Computed values

Within SOGGA, Sc substituting for Ta (14-fold site) in Zr2Ta3Ge4 (space group P21/c) (1 in 12) (remark: doubtful: it includes the strain energy of another functional's geometry) is found to have a substitution energy of -0.71 eV.
Within hybrid DFT (HSE06), CsRbPdSe2(1 0 0) (space group Imm2) (11.5 Å thick) is found to have a theoretical bandgap energy of 0.55 eV.
TeO2(1 0 0) (space group Fdd2) (9.7 Å thick) was studied in DFT (r2SCAN), where its theoretical bandgap energy equals 3.01 eV. When bulk TeO2 (α, P41212) is measured, the optical gap is 3.75 eV.
Al2PN (space group P4/mmm) was studied in DFT-PBEsol, where its volume equals 12.4 Å3/atom.
Within r²SCAN+D3(BJ), a nanosheet of ordered Hf0.75Ti0.25S0.75Se1.25 (space group Pm) (number of layers: 1) is found to have an average distance from each atom to its closest neighbor of 2.552 Å, a vertical distance between the top and bottom atoms of 3.315 Å, a length of lattice vector a of 3.670 Å and a lattice constant b of 12.67 Å.
Mg5Ni (space group P4/mmm) was studied in PET-OMat-S (machine-learned potential), where its E_f equals -0.05 eV per atom.
Within DFT (r2SCAN), ordered SrMo0.5W0.5O4 (space group I-4m2) is found to have a SrWO4–SrMoO4 mixing energy (I41/amd endmembers as reference) of 0.053 meV atom⁻¹.
Mg_{i}⁰ in Mg4Au2In (space group R-3m) (28 atoms per supercell, pure elements as reference) was studied in hybrid DFT (HSE06) (remark: doubtful: it includes the strain energy of another functional's geometry), where its formation energy equals 0.08 eV.
Within DFT (r2SCAN), Te substituting for P (6-fold site) in In2PSb (space group P-1) (1 in 9) is found to have a N(E) within ~0.4 eV of EF of 0.287 states/eV per atom.
Sn2MnTe4 (space group C2/m) was studied in DFT-PBEsol, where its lowest zone-center optical phonon frequency (negative if imaginary) equals 44.65 cm⁻¹.
A neutral Hf vacancy in Hf2Fe3Sn (space group P63/mmc) (36-atom cell) was studied in mBEEF (remark: doubtful), where its cell spin magnetic moment equals 28.84 μ_B.
Within r²SCAN+SOC, D019 Co3Pt(0001) (space group P6_3/mmc) (4.1 Å thick) is found to have a N(E) within ~0.2 eV of EF of 0.858 states/eV per atom, a maximum site-projected spin moment of 2.107 μ_B and a magnitude of the largest atomic orbital magnetic moment of 0.123 μ_B.